First-principles data

crystal, symmetry, case, method, remark, result
erbium-doped tetragonal ZrO2 (space group P42/nmc) with Er on 6.25% of its cation sites and compensating vacancies on 1.56% of its O sites, -, "stress-free, one quasi-random Zr30Er2O63 cell", DFT-r2SCAN, not checked against measurements, average high-frequency dielectric constant ε∞ 5.01
otherwise clean (10-10)-oriented GaN surface, -, "reaction In(CH3)2* → InCH3* + CH3* (decomposition of an adsorbed fragment; the group's CH3 moves to a surface Ga atom that is three or more bonds from its site, and its In atom bonds to a surface N atom that is two bonds from its site) at two bonded surface atoms (Ga-H and N-In(CH3)2), 1.32 nm² cell", RPBE//r²SCAN+rVV10, not checked against measurements; the surface rearranged as it relaxed, "reaction energy (ΔE_rxn) -0.28 eV; reaction energy to the product, at the best site found -0.75 eV"
gaseous Ni(tmeda)Cl2, -, "10 Pa in 100 Pa of N2, tmeda: tetramethylethylenediamine", unimolecular rate theory on r²SCAN-D4//PBE0-D3(BJ), the same calculation in ωB97M-V missed its lab check on main-group rates, "log10 of an upper bound on the summed rates of all one-step unimolecular decomposition channels in s⁻¹ at 100 °C -12.2; log10 of an upper bound on the summed rates of all one-step unimolecular decomposition channels in s⁻¹ at 200 °C -5.7; log10 of an upper bound on the summed rates of all one-step unimolecular decomposition channels in s⁻¹ at 300 °C -1.4; log10 of an upper bound on the summed rates of all one-step unimolecular decomposition channels in s⁻¹ at 400 °C 1.5; T at which k_uni,max = 0.01 s⁻¹ (upper bound, all one-step unimolecular decomposition channels) 285 °C"
organosilicate glass (SiCOH) with two methyl groups to three Si (modelled as Si27C18O45H54), -, "reaction Si-CH3 + HF → Si-F + CH4 of one molecule with one Si-CH3 bond, at one 1.83 Å bond picked for a low transition state, with the attacked Si bonded to 3 O and 1 C, and the leaving C to 3 H and 1 Si at angles of 110°, 111° and 113° to the bond", r²SCAN+rVV10, not checked against measurements; the glass is a bond-switching model, pre-reaction complex (PRC) formation energy from the free gas molecule and the empty glass host -0.47 eV
InGaZnO4 quenched into the amorphous state at 3 K ps⁻¹, -, "O atom (bonded to 1 In, 1 Ga and 1 Zn; to 1 In, 1 Ga and 2 Zn without the defect; 2.71 Å from the defect) at an O vacancy (charge +2; the missing O was bonded to 1 In, 2 Ga and 1 Zn; nearest metals In at 2.2 Å, Zn at 2.4 Å, Ga at 2.5 Å, Ga at 2.8 Å and In at 3.1 Å)", DFT-r2SCAN, such values missed their lab check; a learned potential made the glass, oxygen-17 quadrupolar coupling C_Q 4.43 MHz; EFG asymmetry parameter η 0.81
CH3CH2CHC adsorbed on Al-terminated θ-CuAl2(001), -, -, rev-vdW-DF2, this method missed its lab check, formation energy with CH4(g) and H2(g) as reference states 3.32 eV
interstitial nitrogen at the coincidence boundary between the (110) face of tetragonal WSi2 and the Ti-terminated TiN(111) surface, -, "one solute atom per 0.71 nm², matched at 4:9 surface cells, rotated by 0.2°, TiN strained by 1.2% and 0.4%", DFT-PBEsol, "the same calculation in r2SCAN missed its lab check; an idealized interface, with no sites tried inside the TiN; the conductor would break within itself first", "change in ideal work of separation per segregant atom, Rice-Wang thermodynamic model, segregant on the WSi2 fracture surface (negative if embrittling) -0.59 eV"
isolated neutral Cr–As atom pair, -, "lowest electronic state found, spin-unrestricted", scalar-relativistic ωB97M-V, unlike r2SCAN's, number of excess majority-spin electrons at a distance of 1.3 Å 3
gas-phase dissociative ionization e⁻ + La(vinyl)Cl2 → La(vinyl)Cl + Cl⁺ + 2 e⁻, -, -, ωB97M-V//ωB97X-D3(BJ), not checked against measurements, 0 K thermochemical threshold energy 18.43 eV
C2H2 on a free-standing MoS2 monolayer, -, "coverage 0.72 per nm², intact", r²SCAN+rVV10, -, vacuum level shift upon adsorption -0.04 eV
non-crystalline Ga2O3, -, "O atom (bonded to 3 Ga at 1.84 to 1.97 Å), defect-free, quenched sample 3", r²SCAN with semicore states, such values missed their lab check; a learned potential made the glass, oxygen-17 quadrupolar coupling C_Q 5.61 MHz
SiH2I2/Si(100)-(2×1)-F (one F bonded to each dimer atom), -, "coverage 0.85 per nm², intact", rev-vdW-DF2//r²SCAN+rVV10, "not checked against measurements; at best metastable, as a reacted form is lower in r2SCAN+rVV10", Ead (negative values indicate attraction to the surface) -0.32 eV
CuAu-I ordered In0.5Ga0.5As, P-4m2, "In antisite on the As site (In_As), net spin 1 μB at charge +1 and 0 μB at charge 0", DD-r²SCAN + one-dimensional multiphonon theory with HSE06 coupling, "from an extrapolated curve; such values missed their lab check badly, and real capture can be far faster", "direct multiphonon hole capture cross-section at room temperature, charge state 0 2.4e-14 cm²"
AlN, -, "Al interstitial (Al_i), in its lowest form at each charge", DFT-HSE06, not checked against measurements, "ΔE^f (q = 0, hydrostatic, ΔV/V0 = -1.5%) 385 meV; ΔE^f (q = 0, hydrostatic, ΔV/V0 = +1.5%) -379 meV; change in defect formation energy at -2% biaxial strain in the (001) plane for charge state 0 75 meV; change in defect formation energy at +2% biaxial strain in the (001) plane for charge state 0 -194 meV; formation enthalpy change of the defect in charge state 0 with uniaxial loading along [100] to -1% strain, preferred orientation 2 meV; formation enthalpy change of the defect in charge state 0 with uniaxial loading along [100] to +1% strain, preferred orientation -65 meV"
layered hexagonal (held flat) Al0.67Sc0.33N with B on 16.7% of the cation sites, -, "clamped to the wurtzite phase's (0001) plane at +2% biaxial strain, one quasi-random Al24Sc16B8N48 cell", HSE06 on r²SCAN+rVV10 geometries, not checked against measurements, "valence band offset (this phase's VBM minus the wurtzite film's, aligned on the anions) 0.60 eV; CBM relative to the wurtzite film's CBM (anion-aligned) 0.25 eV"
bare W(110), -, "bis(ethylbenzene)molybdenum adsorbed on a full inhibitor layer of acetic acid (bound by AcOH → C2H3O2* + ½ H2; 7.4 per nm²), 1.48 nm² cell", optB88-vdW//r²SCAN+rVV10, not checked against measurements, ΔE_ads for the molecularly adsorbed state (negative = stable) -0.93 eV
"polar orthorhombic (Pca21) HfO2 with Y on 12.5% of the cation sites and compensating vacancies on 3.12% of the O sites, with the dopants clustered on neighbouring sites", -, "stress-free, Hf28Y4O62 cell", DFT (LDA), not checked against measurements, average high-frequency dielectric constant ε∞ 5.00
amorphous Si:H at 10 at.% H concentration (cell composition H12Si108), -, one CO2 molecule, transition-state theory on PBE0-D3(BJ) on r²SCAN+rVV10 geometries, "not checked against measurements; a learned potential made the glass; for the intact gas, which may also react with the glass; may be too low, as a cell with no path isn't counted; uncertain by an order of magnitude or more; a real film may be far more permeable", "log10 of the permeability in mol/(m s Pa) (dilute gas, 25 °C, median from one cell) -39.5; log10 of the permeability in mol/(m s Pa) (dilute gas, 200 °C, median from one cell) -30.8; log10 of the permeability in mol/(m s Pa) (dilute gas, 400 °C, median from one cell) -26.3"
"AlCl3/m-ZrO2(-111), hydroxylated (terminal OH: 2.3 nm⁻², bridging OH: 2.3 nm⁻², H2O: 2.3 nm⁻²)", -, "coverage 0.75 per nm², intact", r²SCAN+rVV10, "distant slab atoms move, so it may depend on the cell's size; a bond of the surface opens", "surface deformation energy 1.85 eV; distortion energy of the adsorbate, E_dist,ads 2.23 eV; interaction energy (E_int) of the distorted fragments, adsorbate and surface -7.54 eV; ΔEc,nl on adsorption (nonlocal dispersion term) -0.45 eV; adsorption-induced change in zero-point energy 0.04 eV; highest harmonic vibrational frequency of the adsorbate 616 cm-1"
a single Mo adatom on Co(0001) with a quarter monolayer of S, -, -, RPBE, the added element's arrangement is assumed, "distance to the closest Co atom at the energetically most favorable site 2.29 Å; adsorption height at the most stable site, measured from the clean surface's topmost atom 0.20 Å; Bader charge in the ground-state adsorption site 1.00 e; absolute value of the Hirshfeld-projected spin moment on the adatom, most stable site 0.25 Bohr magnetons"
"atomic H adsorbed on fluorinated monoclinic HfO2(-111), with 18.3 F per nm²", -, coverage 0.76 per nm², r²SCAN+rVV10, "the surface is metastable, as it has a lower form; a bond of the surface opens", "surface deformation energy 2.32 eV; interaction energy (E_int) of the distorted fragments, adsorbate and surface -2.98 eV; ΔEc,nl on adsorption (nonlocal dispersion term) -0.03 eV; adsorption-induced change in zero-point energy 0.27 eV; highest harmonic vibrational frequency of the adsorbate 2228 cm-1"
"fluorinated α-Al2O3(0001), with 10.2 F per nm²", -, "top Al atom (originally bonded to 3 F and 3 O) carrying 3 OCH3 (the surface has 3 F fewer), in a rebuilt form of the surface, 1.37 nm² cell", r²SCAN+rVV10, "the starting site has a lower form; the surface has many rebuilt forms, and lower ones may exist", q_Bader(Al) 2.60 e; total net charge on the ligands (Bader) -2.55 e; Al atom outward displacement -0.04 Å; shortest bond distance from the Al atom to the surface 1.92 Å; remaining back-bond count of the Al atom to the surface 3
O⁻ + HCO⁺ ion-pair channel of gas-phase O2CH under electron impact, -, parent molecule: the neutral radical of the formato ligand, r²SCAN-D4//ωB97X-D3(BJ), not checked against measurements, 0 K thermochemical threshold energy 11.54 eV
Si–Si bond cleavage by aqueous HF2⁻ at the (111)-like SiF-Si corner site of the H-terminated Si10 cage cluster, -, "3 further explicit waters, etchant at 1 mol/L, associative path", ωB97M-V/SMD//B3LYP-D4, "this method missed its lab check; no saddle was found, so a constrained structure stands in for it", "ΔE‡_elec (separated reactants → TS2, Si–Si bond rupture) 18.9 kJ/mol"